Ga5AlP6 (Pmm2), selenium-for-phosphorus substitution (site 1 of 4), 1 out of 12 by hybrid DFT (HSE06) => substitution energy 1.0 eV